Gd16MnSi7O40 (space group No. 1) by r2SCAN -> shear modulus 57 GPa, Young's modulus 150 GPa